Simulation summary

| crystal | space group | system | functional | magnitude of the Be displacement from its lattice site for defect charge +1 [Å] |
|---|---|---|---|---|
| ScAl7N8 | Cm, monoclinic | aluminum-site beryllium, chemically ordered alloy, 2a site, 4 N neighbors, mean bond length 1.91 Å | DD-RSH-CAM | 0.64 |